{"formula": "hydroxylated α-Al2O3(0001), with 15.3 bridging OH per nm²", "case": "surface O atom (bonded to H and 2 Al, and to Zn of the adsorbate; 0.1 Å above the adsorbate-free surface's top heavy atom) beside the adsorbed product of the step O-H* + O-ZnEt* → (O)2Zn* + C2H6 (earlier: ZnEt2 binds at O-H and loses Et as C2H6), coverage 0.73 per nm²", "xc": "HSE06 ΔSCF on r²SCAN+rVV10 geometries", "remark": "its lab check passed, but had no case like this; the product may have lower forms", "BE(O 1s) relative to E_vac of the surface prior to adsorption (single-line experimental calibration) [eV]": 536.96, "O 1s chemical shift referenced to the substrate's own O 1s line [eV]": 2.81}
{"formula": "wurtzite GaN", "case": "Moᵢ, charge +3, spin 3/2, about Cs symmetry", "xc": "r²SCAN on HSE06 geometries", "total spin population on the Ga atoms [electrons]": 0.19, "total spin population on the Mo atoms [electrons]": 2.06, "total spin population on the N atoms [electrons]": 0.75}
{"formula": "interstitial oxygen near the interface between amorphous Al₂O₃ and bixbyite In₂O₃(001)", "case": "5.0 Å into the amorphous Al2O3 from interface 1, bonded to 2 Al + 1 O at charge 0, bonded to 3 Al at charge -2", "xc": "TASK", "remark": "one site in one model; shallow levels aren't counted; its depth differs with its charge", "most stable charge state for E_F at the bixbyite In₂O₃ VBM [e]": 0.00, "lowest-energy charge state when the Fermi level lies at the conduction band edge of bixbyite In₂O₃ [e]": -2}
{"formula": "clean Mo(110)", "case": "N atom (bonded to 2 C and Hf) of intact adsorbed Hf(NEtMe)4, coverage 0.65 per nm²", "xc": "r²SCAN on r²SCAN+rVV10 geometries", "ground-state q_Bader(N) [e]": -1.30}
{"formula": "baddeleyite-type HfO₂", "case": "(Si_{Hf}–W_{Hf}) defect complex, charge +1, spin 1/2, about C1 symmetry, nucleus: O with 1 W at 1.91 Å and 2 Hf at 2.23 to 2.28 Å, 1.91 Å from the atom with the most spin", "xc": "HSE06", "Fermi contact hyperfine coupling a_iso of ¹⁷O [MHz]": 1.76, "¹⁷O anisotropic HFCC A_aniso (A∥ = A_iso + 2A_aniso) [MHz]": -5.38, "quadrupolar coupling constant χ of oxygen-17 [MHz]": 2.12, "η_EFG": 0.89, "Voronoi spin population of the atom [electrons]": 0.024, "site-projected net spin of p character (PAW sphere) [electrons]": 0.002}
{"formula": "amorphous Hf2Si2O5N2", "case": "reaction Hf-O + H2 → Hf-H + H-O of one molecule with one Hf-O bond, at one 2.33 Å bond picked as typical, with the attacked Hf bonded to 5 O and 2 N, and the leaving O to 1 Si and 2 Hf at angles of 87° and 108° to the bond", "xc": "transition-state theory on r²SCAN+rVV10", "remark": "not checked against measurements; a learned potential made the glass; may be several orders of magnitude too high; the search is unsure in glasses with a metal; the attacked bond doesn't fully break; no tunnelling or back reaction", "base-10 logarithm of the per-bond reaction rate in s⁻¹ under equilibrium with the gas phase (p = 1 bar, T = 25 °C)": -23.5}
{"formula": "cubic Y2O3", "sg": "Ia-3", "case": "Cu on Y's site, on the Y site with 6 O neighbours at a mean 2.28 Å, net spin 1 μB at charge -1 and 0 μB at charge -2", "xc": "DD-r²SCAN", "remark": "it has rearranged away from the named sites", "(-/2-) charge transition level above the VBM [eV]": 4.48, "(-/2-) charge transition level below the CBM [eV]": 2.34}
{"formula": "surface reaction CH₂CCH₂* + O* ⟶ CH₂CCH* + OH* on the Pt(111) slab", "xc": "RPBE//rev-vdW-DF2", "remark": "not checked against measurements", "reaction energy with each species adsorbed separately [eV]": 0.00}
{"formula": "clean (101̄0) surface of AlN", "case": "Cl atom (bonded to 2 Al of the surface) of the adsorbed product of the step TiCl4 → TiCl3* + Cl*, coverage 1.08 per nm²", "xc": "r²SCAN on r²SCAN+rVV10 geometries", "remark": "the product may have lower forms", "ground-state q_Bader(Cl) [e]": -0.84, "final-state Bader charge of Cl, including the core-hole charge [e]": -0.05, "increase in the adsorbate's Bader electron population with the core hole (an overestimate of the charge transfer)": 0.15}
{"formula": "a-Ga-Zn-O (cation ratio Ga:Zn = 2:1)", "case": "O atom (bonded to 2 Ga and 1 Zn; 2.81 Å from the defect) at interstitial H (charge -1; as H on metal; nearest metals Ga at 1.5 Å, Ga at 2.5 Å, Ga at 2.8 Å, Ga at 3.0 Å and Ga at 3.1 Å)", "xc": "HSE06 on r²SCAN geometries", "remark": "such values missed their lab check; a learned potential made the glass; usually not the lowest form at this charge", "nuclear quadrupole coupling constant C_Q of ¹⁷O [MHz]": 4.86}
{"formula": "RuO₂", "sg": "P4₂/mnm, #136", "case": "Clᵢ, most stable site, Cl takes a site of O and pushes that atom out, Cl next to 3 Ru and 8 O, host O displaced off the lattice sites, Cl taken from Cl2 gas", "xc": "RPBE on rescaled r²SCAN geometries", "remark": "not checked against measurements; run without spin, though r2SCAN would give the crystal moments", "energy of solution ΔE_sol (ZPE not included) [eV]": 5.30, "E_sol incl. r2SCAN ZPE [eV]": 5.35}
{"formula": "In-Ga-Zn oxide (amorphous, 2:3:1 metal atomic ratio)", "case": "O atom (of a hydroxyl; neighbours Ga at 1.88 Å (which has 4 O), In at 2.15 Å (6 O); H at 0.988 Å; 0.99 Å from the defect) at interstitial H (charge +1; as a hydroxyl; nearest metals Ga at 2.4 Å, In at 2.5 Å, Ga at 2.5 Å, Ga at 2.8 Å and Ga at 3.0 Å), 1 eV broadening, energy scale calibrated to ZnO's measured peak", "xc": "LAK with a full core hole on r²SCAN geometries", "remark": "such values missed their lab check; a learned potential made the glass; includes a lasting rearrangement of the glass", "O K-edge absorption onset at a cross section of 0.25 Mb [eV]": 533.87, "centre of gravity of the oxygen K-edge X-ray absorption spectrum over 528–548 eV [eV]": 539.49, "energy position E_max of the only O K-edge XAS maximum [eV]": 538.2}
{"formula": "fluorinated monoclinic ZrO2(-111), with 18.0 F per nm²", "case": "ligand transfer F* + SnCl4 → Cl* + SnFCl3, which hands Cl to a top Zr atom (originally bonded to 5 F and 3 O), 1.33 nm² cell", "xc": "ωB97M-V//r²SCAN+rVV10", "remark": "r2SCAN+rVV10 missed its lab check on barriers; a higher saddle may lie on the way; a more strongly bound state lies off this path; the ligand ends on another atom; the saddle may be that of another motion; the starting site has a lower form; the surface is metastable, as it has a lower form", "overall barrier height with desorption, max(E_j − E_i) for state j after state i [eV]": 1.27}
{"formula": "O₃ on α-cristobalite SiO₂(101) with 4.9 NH₂/nm²", "case": "coverage 0.61 per nm², reacted: split into NOH2 (with NH2 from the surface, unbound) and O2 (on Si), 1 O-O bond opened", "xc": "r²SCAN+rVV10", "remark": "not checked against measurements; the surface is metastable, as it has a lower form; other products may be lower", "ΔE_ads, reactive, from the gas phase (exothermic < 0) [eV]": -1.33}
{"formula": "uncoated rutile-phase SnO₂(110)", "case": "ordered monolayer of the phosphonic acid C11H23O3P (R-PO(OH)2 → RPO3H* + H*, R = undec-10-enyl, H* on a surface anion)", "xc": "r²SCAN+rVV10 on rev-vdW-DF2 geometries", "remark": "this kind of calculation missed its lab check; sensitive to the slab's thickness; at one density or more, not every molecule is bonded to the surface; at one density or more, protons moved, so the layer isn't quite the equation's product; at one density or more, a proton has passed between the heads, so the equation gives their average form", "optimal packing density among 2.33, 3.11 and 4.66 (lowest energy per molecule) [molecules/nm²]": 2.33}
{"formula": "amorphous Ga-Zn oxide (Ga:Zn = 1:1)", "case": "Ga atom (bonded to 4 O; 3.77 Å from the defect) at an O vacancy (charge +2; the missing O was bonded to 2 Ga and 1 Zn; nearest metals Ga at 1.7 Å, Ga at 2.0 Å, Zn at 2.3 Å, Ga at 2.6 Å and Ga at 2.7 Å)", "xc": "r2SCAN", "remark": "such values missed their lab check; a learned potential made the glass", "⁷¹Ga C_Q [MHz]": -20.8, "quadrupolar asymmetry": 0.81}